Computed values

When barium magnesium rhenium oxide(111) surface [Fm-3m] (top layer a half-occupied layer of Mg, then BaO3) is calculated with r2SCAN meta-GGA, the displacement of surface magnesium atoms away from the middle of the slab is -0.48 Å.